## a C vacancy near the interface of SiO2 on 4H-SiC(1-100), 0.2 Å into the 4H-SiC from interface 2, at a site bonded to 1 O + 3 Si
HSE06 results
remark: one site in one model; a metastable level; the defect moves or rebonds away from this site; includes a wider rearrangement of the stack; this method missed its lab check; includes rebonding
vertical level above valence band of 4H-SiC (charge +1 to 0): 1.27 eV
relaxation energy after the vertical transition (charge +1 to 0): 1.19 eV
mass-weighted displacement ΔQ between the charge states (+1/0): 4.1 amu^½ Å